- diamond cubic Si (space group Fd-3m, cubic), defect pair of a substitutional B impurity and a Co interstitial, charge 0, spin 1, about C3v symmetry, nucleus: Si with 4 Si at 2.36 to 2.41 Å and 1 Co at 2.44 Å, 2.44 Å from the atom with the most spin, mean of 3 alike: DFT-HSE06 (remark: the isotropic part lacks core polarization) ²⁹Si principal hyperfine coupling constant (smallest in magnitude) -5.14 MHz, middle principal silicon-29 HFC value by magnitude -7.43 MHz, largest-magnitude principal component of A(²⁹Si) -8.92 MHz
- alpha-quartz O2Si, defect pair of Si-site C and an O interstitial, charge -1, spin 1/2, about C1 symmetry, nucleus: Si with 4 O at 1.58 to 1.63 Å, 3.59 Å from the atom with the most spin: DFT-HSE06 (remark: this charge is never the stable one; the isotropic part lacks core polarization) ²⁹Si principal hyperfine coupling constant (smallest in magnitude) 0.63 MHz, middle principal silicon-29 HFC value by magnitude 1.09 MHz, largest-magnitude principal component of A(²⁹Si) 1.79 MHz
- 4H-CSi, defect pair of Si-site P and a Si vacancy, 4H polytype, charge 0, spin 3/2, on the hexagonal site of Si and the quasi-cubic site of Si, about Cs symmetry, nucleus: Si with 4 C at 1.83 to 1.91 Å, 1.83 Å from the atom with the most spin: DFT-HSE06 (remark: the isotropic part lacks core polarization) ²⁹Si principal hyperfine coupling constant (smallest in magnitude) 9.73 MHz, middle principal silicon-29 HFC value by magnitude 10.1 MHz, largest-magnitude principal component of A(²⁹Si) 10.5 MHz
- beta-Si3N4 (space group P63/m), C on Si's site, charge -3, spin 1/2, about C1 symmetry, nucleus: Si with 4 N at 1.73 to 1.77 Å, 3.03 Å from the atom with the most spin: DFT-HSE06 (remark: this charge is never the stable one; the isotropic part lacks core polarization) ²⁹Si principal hyperfine coupling constant (smallest in magnitude) -15.5 MHz, middle principal silicon-29 HFC value by magnitude -15.9 MHz, largest-magnitude principal component of A(²⁹Si) -23.6 MHz